First-principles data

## Ag2TaSbO6 [R-3], +5.4% shear strain between [1-100] and [0001]
LAK results
remark: doubtful
hole conductivity effective mass (directional harmonic mean): 2.529 m_0